Calculated properties

rev-vdW-DF2//r2SCAN+rVV10 predicts that the etch step (*O)3Si(OH) + HF(g) + HF(g) → (*O)2SiF(OH) + *OH + HF(g) (HF breaking the Si-O back bond, with a second HF as the proton's relay) on OH-covered SiO2 (101) surface (α-cristobalite model) with 4.9 (Si-O)3Si-OH groups per nm² (1.63 nm² cell) (remark: not checked against measurements; a better way to the gas may need less) has an E_des of the gaseous product of 0.57 eV.